Simulation summary

Electrons in In5As3S3 (Pmm2) was studied in HSE06 with spin–orbit coupling, where its Seebeck coefficient S at T = 900 K and doping concentration 1e+18 cm⁻³ equals -376 μV/K, its Seebeck coefficient S at T = 900 K and doping concentration 1e+19 cm⁻³ equals -192 μV/K and its Seebeck coefficient S at T = 900 K and doping concentration 1e+20 cm⁻³ equals -69 μV/K.